[HSE06 hybrid DFT] YTaCo4B4 (space group P4/mmm), Y_Co^{0}, 40-atom cell, from the pure elements (remark: doubtful: it includes the strain energy of another functional's geometry): defect formation enthalpy ΔHf = 5.22 eV
[HSE06 hybrid DFT] Ca2Cu4ZnGe3 (space group P-4m2), neutral Cu vacancy (site 2 of 3), 30-atom cell, from the pure elements (remark: doubtful: it includes the strain energy of another functional's geometry): defect formation enthalpy ΔHf = 0.94 eV